Simulation summary

PBEsol run on rhombohedral YInN₂ (space group R-3m), in the ScInN₂ lattice (remark: without LO-TO splitting) finished: highest zone-center phonon frequency = 636 cm-1
LDA run on rhombohedral KTiPCl (space group R3m) (remark: without LO-TO splitting) finished: highest zone-center phonon frequency = 321 cm-1